Computed values

PBE predicts that a neutral interstitial hydrogen atom (H_i) in Ba2ScTaO6 [#123] (30-atom simulation cell, with respect to the elemental phases) has a defect formation energy of 3.09 eV.
PET-MAD-S 1.6 (machine-learned potential) gives a neutral vacancy on the selenium sublattice (VSe) (site 3 of 4) in Sn3PtSe8 [#10] (24-atom simulation cell, with respect to the elemental phases) (remark: doubtful: it includes the strain energy of another functional's geometry) a defect formation energy of 1.57 eV.
SevenNet-0 (machine-learned potential) gives a neutral magnesium antisite on the iridium site (MgIr) in MgIr2O4 [#227] (28-atom simulation cell, with respect to the elemental phases) a defect formation energy of -6.30 eV.
PET-MAD-S 1.6 (machine-learned potential) predicts that the neutral selenium self-interstitial (Se_i) in Cd2Zn2S3Se [#6] (32-atom simulation cell, with respect to the elemental phases) has a defect formation energy of 1.61 eV.
LAK predicts that a neutral Li interstitial in Hf3ZrO8 [I-42m] (24-atom cell, from the pure elements) (remark: doubtful: it includes the strain energy of another functional's geometry) has a defect formation energy of 1.96 eV.
r2SCAN predicts that a neutral silicon antisite on the tin site (SiSn) in ordered Si0.5Ge0.25Sn0.25 [#115] (32-atom simulation cell, with respect to the elemental phases) has a defect formation energy of -0.29 eV.
r2SCAN+D3(BJ) predicts that a neutral vacancy on the lithium sublattice (VLi) in LiOH [#129] (48-atom simulation cell, with respect to the elemental phases) has a defect formation energy of 5.52 eV.
AM05 predicts that a neutral iridium antisite on the nickel site (IrNi) (site 3 of 3) in Ti4IrNi3Si4 [#6] (24-atom simulation cell, with respect to the elemental phases) (remark: doubtful: it includes the strain energy of another functional's geometry) has a defect formation energy of -0.31 eV.
PBE+D4 predicts that a neutral Ga-on-Se antisite in Ga2SeS [P-3m1] (32-atom cell, from the pure elements) (remark: doubtful: it includes the strain energy of another functional's geometry) has a defect formation energy of 2.96 eV.
PBE predicts that a neutral interstitial hydrogen atom (H_i) in HfSnSe4 [#164] (24-atom simulation cell, with respect to the elemental phases) (remark: doubtful: it includes the strain energy of another functional's geometry) has a defect formation energy of 0.79 eV.
r2SCAN predicts that a neutral vacancy on the boron sublattice (VB) in TiNbB4 [#164] (54-atom simulation cell, with respect to the elemental phases) has a defect formation energy of 1.38 eV.
PBE gives a neutral vacancy on the molybdenum sublattice (VMo) in NbMoAlC [#187] (32-atom simulation cell, with respect to the elemental phases) a defect formation energy of 2.08 eV.
LAK predicts that a neutral vacancy on the titanium sublattice (VTi) in ordered Zr0.25Ti0.75N [#221] (32-atom simulation cell, with respect to the elemental phases) (remark: doubtful: it includes the strain energy of another functional's geometry) has a defect formation energy of 2.12 eV.
r2SCAN gives a neutral Si vacancy (site 4 of 4) in SiGe [P1] (32-atom cell, Ge-rich) (remark: doubtful: it includes the strain energy of another functional's geometry) a defect formation energy of 3.42 eV.
AM05 predicts that a neutral vacancy on the magnesium sublattice (VMg) (site 7 of 8) in ordered MgS0.875Se0.125 [#156] (48-atom simulation cell, with respect to the elemental phases) (remark: doubtful: it includes the strain energy of another functional's geometry) has a defect formation energy of 6.05 eV.
PBE predicts that a neutral vacancy on the cesium sublattice (VCs) in CsCl-type CsH (hydrogen-rich, 32 atoms/cell) has a defect formation energy of 1.69 eV.